Computed values

DFT-r2SCAN predicts that the Ga3AlN2P2(010) surface in Cm (3.5 Å thick) has a surface formation energy of 0.67 J/m². HSE06@PBE predicts that Ge substituting for B in Al5BN6 in R3 (1-in-4 replacement) has a calculated largest spacing between adjacent energy levels near the Fermi level of 3.271 eV, a calculated energy gap between occupied and unoccupied states of 1.165 eV, a total spin moment ms of the cell of 1 μ_B and a maximum local spin moment of 0.168 μ_B. DFT (LDA) gives Sb substituting for W in WMoSe2Te2 in P3m1 (1 in 4) a calculated largest spacing between adjacent energy levels near the Fermi level of 0.205 eV and a calculated energy gap between occupied and unoccupied states of 0.000 eV. DFT-PBE gives CaMgO4 in P2_1/c a volume of 11.6 A^3/atom. PET-OMat-S (machine-learned potential) predicts that In substituting for Sn in TiSnS2Se2 in P3m1 (1-in-4 replacement) (remark: doubtful: it includes the strain energy of another functional's geometry) has an energy of substitution of 0.52 eV. HSE06@PBE predicts that SnGeS4 in I-4 has a calculated largest spacing between adjacent energy levels near the Fermi level of 3.054 eV and a calculated energy gap between occupied and unoccupied states of 3.054 eV. revPBE predicts that the φ-AgIn2(101) surface (8.7 Å thick) (remark: doubtful) has an electronic density of states near the Fermi level (within about 0.2 eV) of 0.327 states/eV per atom. DFT-r2SCAN predicts that the WMo2(100) surface in Fmmm (7.8 Å thick) has an electronic density of states near the Fermi level (within about 0.2 eV) of 1.083 states/eV per atom.